DFT results

Cr6O [P-31m, No. 162] / PBEsol / density of states within about 0.2 eV of the Fermi energy 1.064 states/eV per atom / VRH shear modulus G 58.35 GPa / modulus of elasticity (Hill average) 163.4 GPa / single-crystal elastic constant C11 391.1 GPa / single-crystal elastic constant C12 211.9 GPa / single-crystal elastic constant C13 203.7 GPa
TiRh7 [Fm-3m, No. 225] / r2SCAN / density of states within about 0.2 eV of the Fermi energy 0.838 states/eV per atom
Hf4GaC2Se [P-6m2, No. 187] / PBEsol+SOC / density of states within about 0.2 eV of the Fermi energy 0.218 states/eV per atom
KSrMgIn [F-43m, No. 216] / r²SCAN+rVV10 / density of states within about 0.2 eV of the Fermi energy 0.884 states/eV per atom / mean Fermi velocity ⟨vF⟩ 4.939 10⁵ m/s
YScSi2 [Amm2, No. 38] / MS-B86bl / density of states within about 0.2 eV of the Fermi energy 0.518 states/eV per atom / mean Fermi velocity ⟨vF⟩ 4.362 10⁵ m/s
Ni2CuZn5 [I4/mmm, No. 139] / LDA / density of states within about 0.2 eV of the Fermi energy 0.383 states/eV per atom
Ta2V2CN3 [Pmm2, No. 25] / r2SCAN (remark: doubtful: the average over energy may be far from the value at the Fermi level itself, and can even change the other way) / density of states within about 0.2 eV of the Fermi energy 0.436 states/eV per atom
MoCoSi [P-62m, No. 189] / PBEsol (remark: doubtful: the average over energy may be far from the value at the Fermi level itself, and can even change the other way) / density of states within about 0.2 eV of the Fermi energy 1.098 states/eV per atom
TaRe3 [P2/m] / LDA (VWN) / density of states within about 0.2 eV of the Fermi energy 0.892 states/eV per atom / mean Fermi velocity ⟨vF⟩ 5.143 10⁵ m/s
Mg2Li [C2/c, No. 15] / HISS / density of states within about 0.2 eV of the Fermi energy 0.360 states/eV per atom
δ-Pd2Al3 [P-3m1, No. 164], under biaxial strain of +1% in the (11-20) plane / WC / density of states within about 0.2 eV of the Fermi energy 0.237 states/eV per atom
NiRh5 [P-6m2, No. 187] / r2SCAN / density of states within about 0.2 eV of the Fermi energy 1.499 states/eV per atom / DOS spin polarization near EF 1.38 % / max. atomic spin moment ms 0.979 μ_B / Drude plasma energy ħω_p averaged over directions 6.421 eV / basal-plane Drude plasma energy ħω_p 6.958 eV / Drude ħω_p (c-axis component) 5.185 eV
LuScGe2 [Amm2, No. 38] / WC / density of states within about 0.2 eV of the Fermi energy 0.484 states/eV per atom / mean Fermi velocity ⟨vF⟩ 4.742 10⁵ m/s
WHfSi2 [Imm2, No. 44] / HSE06 / density of states within about 0.2 eV of the Fermi energy 0.309 states/eV per atom / mean Fermi velocity ⟨vF⟩ 5.927 10⁵ m/s
In3Al2NAs4 [R3m] / PBEsol / density of states within about 0.2 eV of the Fermi energy 0.107 states/eV per atom / VRH shear modulus G 28.58 GPa / modulus of elasticity (Hill average) 75.30 GPa / single-crystal elastic constant C11 108.0 GPa / single-crystal elastic constant C12 49.96 GPa / single-crystal elastic constant C13 42.68 GPa
Ta2Pd [P4/nmm, No. 129], strained +1.5% in shear between [001] and [100] / HSE06 / density of states within about 0.2 eV of the Fermi energy 0.651 states/eV per atom / energy difference ΔE with respect to the unstrained lattice 1.181 meV atom⁻¹ / τ 1.468 GPa